{"compound": "Ni2CuAl5", "space_group": "Pm, No. 6", "method": "hybrid DFT (HSE06)", "average DOS within approximately ±0.2 eV of the Fermi level [states/eV per atom]": 0.283}
{"compound": "ordered Si0.75Sn0.25", "space_group": "Pm-3m, No. 221", "method": "DFT (r2SCAN)", "remark": "doubtful", "average DOS within approximately ±0.2 eV of the Fermi level [states/eV per atom]": 0.361}
{"compound": "YHf2N3", "space_group": "P-3m1", "method": "AM05+SOC", "average DOS within approximately ±0.2 eV of the Fermi level [states/eV per atom]": 0.246}
{"compound": "β1-Ni3Si", "system": "+2% uniaxial strain along [110], other dimensions held", "method": "r2SCAN-L", "average DOS within approximately ±0.2 eV of the Fermi level [states/eV per atom]": 0.596, "⟨v_F⟩ [10⁵ m/s]": 1.472, "elastic strain energy [meV atom⁻¹]": 4.520, "uniaxial stress (tension positive) [GPa]": 6.971}
{"compound": "BaMg2AgAu", "space_group": "I4mm", "method": "DFT (LDA)", "average DOS within approximately ±0.2 eV of the Fermi level [states/eV per atom]": 0.492}
{"compound": "MgY2B6", "space_group": "P6/mmm, No. 191", "method": "hybrid DFT (HSE06)", "average DOS within approximately ±0.2 eV of the Fermi level [states/eV per atom]": 0.193, "Voigt–Reuss–Hill shear modulus [GPa]": 157.3, "aggregate Young's modulus Y (VRH) [GPa]": 358.3, "single-crystal elastic constant C11 [GPa]": 409.4, "single-crystal elastic constant C12 [GPa]": 58.09, "single-crystal elastic constant C13 [GPa]": 48.83}
{"compound": "CaZn2Sn", "space_group": "Fm-3m, No. 225", "method": "r2SCAN+rVV10", "average DOS within approximately ±0.2 eV of the Fermi level [states/eV per atom]": 0.243}
{"compound": "CoCuAl2", "space_group": "Pmc2_1, No. 26", "method": "optPBE-vdW", "average DOS within approximately ±0.2 eV of the Fermi level [states/eV per atom]": 0.445}